| Formula | Space group | Functional | Result |
|---|---|---|---|
| tetragonal Pt12Cr3Ta | P4/mmm | DFT (r2SCAN) | magnetic polarization J 0.46 T; spin polarization at the Fermi level 52 % |
| CsCu2MoBr8 | C2/m | r2SCAN+U+rVV10 | magnetic polarization J 0.031 T; spin polarization at the Fermi level 100 % |
| trigonal Mn2Tl3LiBr9 | P-3m1 | r2SCAN+U+rVV10 | magnetic polarization J 0.25 T; spin polarization at the Fermi level 100 % |
| orthorhombic HfCe2Se5 | Pnma | DFT (r2SCAN) | magnetic polarization J 0.12 T |
| monoclinic In7Co2Mg3 | C2/c | DFT (r2SCAN) | magnetic polarization J 0.057 T; spin polarization at the Fermi level 0.0 % |
| Li3Eu2NbN4 | C2/c | DFT (r2SCAN) | magnetic polarization J 1.19 T |
| tetragonal Pt3Mo | I4/mmm | DFT (r2SCAN) | magnetic polarization J 0.096 T; spin polarization at the Fermi level 1 % |
| Pd5Pt4Ag | P4/mmm | DFT (r2SCAN) | magnetic polarization J 0.18 T; spin polarization at the Fermi level -19 % |
| cubic Ga2Co3MnV2 | Pn-3m | DFT (r2SCAN) | magnetic polarization J 0.25 T; spin polarization at the Fermi level 100 % |
| orthorhombic RuNiCoTa | Pmmm | DFT (r2SCAN) | magnetic polarization J 0.34 T; spin polarization at the Fermi level -51 % |
| monoclinic CaAg2TlF8 | P2/m | DFT (r2SCAN) | magnetic polarization J 0.071 T; spin polarization at the Fermi level -100 % |
| orthorhombic Pt2Ni5Sb | Fmmm | DFT (r2SCAN) | magnetic polarization J 0.30 T; spin polarization at the Fermi level -62 % |